First-principles data

## α-cristobalite SiO2(101) surface with 4.9 single silanol groups per nm², C atom (in C2HO3Ru; bonded to O and Ru; one of 2 alike) of the adsorbed product of the step O-Ru(C5H5)(CO)2* + H2O → O-Ru(OH)(CO)2* + CpH (earlier: RuCpEt(CO)2 binds at O-H and loses Et as C2H6), coverage = 0.61/nm2
r2SCAN ΔSCF on r2SCAN+rVV10 geometries results
remark: not checked against measurements; the product may have lower forms; less sure, as electrons probably drifted into a level that the hole pulls down
core-level C 1s binding-energy shift (relative to C bonded to O and Ru in gaseous RuCpEt(CO)2): 1.36 eV
final-state (screening) part of the C 1s shift (relative to C bonded to O and Ru in gaseous RuCpEt(CO)2): -0.23 eV

## Ru(0001), with a quarter layer of O in hcp hollows (2×2), C atom (in C3H7ClSi; bonded to 2 H and 2 C) of reacted Si(nPr)Cl3 (split into C3H7ClSi (on O and Ru) and 2 × Cl (on Ru)), coverage 0.99 per nm²
PBEsol ΔSCF on r2SCAN+rVV10 geometries results
remark: not checked against measurements; other products may be lower
core-level C 1s binding-energy shift (relative to C bonded to 2 H and 2 C in gaseous Si(nPr)Cl3, after adding the adsorbate-free surface's work function): -1.31 eV

## hydroxylated α-Al2O3(0001), with 15.3 bridging OH per nm², C atom (in C2H7OSi; bonded to 3 H and Si; one of 2 alike) of the adsorbed product of the step O-SiMe2(NMe2)* + H2O → O-SiMe2(OH)* + HNMe2 (earlier: SiMe2(NMe2)2 binds at O-H and loses NMe2 as HNMe2), coverage 0.73 per nm²
PBEsol ΔSCF on r2SCAN+rVV10 geometries results
remark: not checked against measurements; the product may have lower forms
core-level C 1s binding-energy shift (relative to C bonded to 3 H and Si in gaseous SiMe2(NMe2)2): -1.16 eV

## pristine Mo(110), C atom (bonded to H and 2 C, and to Mo of the surface; C-C 1.43 to 1.45 Å, C-surface Mo 2.53 Å) of intact adsorbed pyridine, coverage = 0.89/nm2
PBEsol ΔSCF on r2SCAN+rVV10 geometries results
remark: not checked against measurements
core-level C 1s binding-energy shift (relative to C bonded to H and 2 C in gaseous pyridine, 1.39 and 1.39 Å from its heavy neighbours, after adding the adsorbate-free surface's work function): -1.69 eV